DFT results

With the study of a defect in HSE06 (on r2SCAN's structures), we obtain for the point defect $\mathrm{F_{O}}$ in scheelite-type AgO$_4$Tc a HSE06 donor transition level of the dopant below the conduction-band minimum of 1.04 eV and a HSE06 energy separation between the deepest defect level and the nearest band edge of 1.04 eV.

With the study of a defect in HSE06 (on r2SCAN's structures), we obtain for the point defect $\mathrm{Se_{As}}$ in As$_2$CaF$_{13}$H in #14 a HSE06 donor transition level of the dopant below the conduction-band minimum of 3.94 eV, an acceptor transition level of the defect above the valence band maximum (HSE06) of 4.11 eV and a HSE06 energy separation between the deepest defect level and the nearest band edge of 3.94 eV.

With the study of a defect in HSE06 (on r2SCAN's structures), we obtain for F on O's site in scheelite-type CsTcO4 in I41/a a HSE06 donor transition level of the dopant below the conduction-band minimum of 2.03 eV and a HSE06 energy separation between the deepest defect level and the nearest band edge of 2.03 eV.

With the study of a defect in HSE06 (on r2SCAN's structures), we obtain for the point defect $\mathrm{Sb_{Ge}}$ in scheelite-type GeHfO$_4$ a HSE06 donor transition level of the dopant below the conduction-band minimum of 1.97 eV, an acceptor transition level of the defect above the valence band maximum (HSE06) of 4.25 eV and a HSE06 energy separation between the deepest defect level and the nearest band edge of 1.97 eV.